Within GGA-PBEsol, polar orthorhombic (Pca21) Hf<sub>0.5</sub>Zr<sub>0.5</sub>O<sub>2</sub> ((101) layer biaxially strained by +2%, one Hf<sub>16</sub>Zr<sub>16</sub>O<sub>64</sub> quasirandom cell, no configurational averaging) (remark: not checked against measurements) is found to have an a lattice parameter of 5.250 Å, a lattice constant b of 5.135 Å and a lattice constant c of 5.064 Å.
Within r2SCAN+rVV10, GaN in the NaCl (B1) structure containing 41.7% indium on the metal sites (0 GPa, Ga<sub>28</sub>In<sub>20</sub>N<sub>48</sub> quasirandom supercell, single configuration) (remark: not checked against measurements) is found to have an a lattice parameter of 4.464 Å.
Within r2SCAN+rVV10, Be-alloyed rock-salt MgO containing 4 Be in place of Mg per 16 formula units ((111)-oriented film, -1% biaxial epitaxial strain, one SQS supercell, P1 symmetry, a<sub>pc</sub> ≤ b<sub>pc</sub> ≤ c<sub>pc</sub>) (remark: not checked against measurements; for one orientation of the dopants) is found to have a unit cell parameter a of 4.119 Å, a lattice parameter b of 4.125 Å, a lattice parameter c of 4.156 Å, a V/f.u. of 17.64 Å3 and a largest cell-angle deviation Δθ<sub>max</sub> from 90° of 1.9 degrees.
co-substituted layered hexagonal GaN (no buckling allowed) with Zn at a cation fraction of 8.33% and O at an anion fraction of 8.33% (0 GPa, Ga<sub>44</sub>Zn<sub>4</sub>N<sub>44</sub>O<sub>4</sub> quasirandom supercell, single configuration) was studied in r2SCAN+rVV10 (remark: not checked against measurements), where its a lattice parameter equals 3.308 Å and its lattice constant c equals 4.700 Å.
cation-deficient wurtzite Al<sub>0.75</sub>Sc<sub>0.25</sub>N with 4.17% of cation sites vacant to compensate O on 12.5% of anion sites (0 GPa, Al<sub>34</sub>Sc<sub>12</sub>N<sub>42</sub>O<sub>6</sub> quasirandom supercell, single configuration) was studied in HSE (remark: not checked against measurements), where its a lattice parameter equals 3.230 Å and its lattice constant c equals 4.973 Å.
Within HSE, polar Pca2₁ Hf<sub>0.5</sub>Zr<sub>0.5</sub>O<sub>2</sub> with cation-site fractions of 6.25% Ca and 6.25% W (0 GPa, Hf<sub>14</sub>Zr<sub>14</sub>Ca<sub>2</sub>W<sub>2</sub>O<sub>64</sub> quasirandom supercell, single configuration) (remark: not checked against measurements) is found to have an a lattice parameter of 5.264 Å, a lattice constant b of 5.055 Å and a lattice constant c of 5.084 Å.
Within LDA, wurtzite AlN with B on 4.17% of the cation sites ((0001) film at 0% biaxial strain, one quasi-random Al46B2N48 cell) (remark: not checked against measurements) is found to have an a lattice parameter of 3.067 Å and a lattice constant c of 4.911 Å.
Ca<sub>5</sub>Cu<sub>2</sub>Cd (#140) was studied in r²SCAN, where its unit-cell parameter a equals 7.883 Å and its lattice parameter c equals 14.771 Å.